Calculated properties

Crystal & Symmetry & Case & Functional & Result \\
\hline
Be$_3$Ni & P3m1 & - & isotropic Eliashberg theory in r2SCAN & superconducting critical temperature T$_c$ (isotropic Migdal–Eliashberg, r2SCAN, with any spin–orbit coupling correction) 0.0 K \\
SnY$_2$Ca & P4/mmm & spin-orbit: if heavy & Eliashberg theory (on r2SCAN's linear response, with PBEsol's spin-orbit correction) & superconducting critical temperature T$_c$ (isotropic Migdal–Eliashberg, r2SCAN, with any spin–orbit coupling correction) 0.6 K; anisotropic Migdal–Eliashberg critical temperature T$_c$ (r²SCAN, SOC-corrected where applicable) 0.7 K; r2SCAN electron-phonon coupling constant λ including any spin-orbit correction 0.47; logarithmic average phonon frequency ω$_{log}$ in r2SCAN, including any spin-orbit correction 10.8 meV; linear specific heat coefficient γ$_{el}$ (r2SCAN, incl. any SOC correction) 13.05 mJ/(mol K²); intrinsic London penetration depth from r²SCAN, with any correction for spin-orbit coupling 64 nm \\
Sc3O2S2 & R-3m & spin-orbit: if heavy & isotropic Eliashberg theory in r2SCAN & superconducting critical temperature T$_c$ (isotropic Migdal–Eliashberg, r2SCAN, with any spin–orbit coupling correction) 24.5 K \\
CuBaKRb & P$\bar{3}$m1 & spin-orbit: if heavy & isotropic Eliashberg theory in r2SCAN & superconducting critical temperature T$_c$ (isotropic Migdal–Eliashberg, r2SCAN, with any spin–orbit coupling correction) 0.0 K \\